{"compound": "V_O + 1H defect complex in low-density a-InGaZnO4, ρ = 5.53 g cm⁻³", "system": "EF = E_CBM, μ referenced to ½O2 and ½H2", "method": "r²SCAN", "remark": "a learned potential made the glass; not checked against measurements", "σ(E_f) over sites, q = +1 [eV]": 0.39}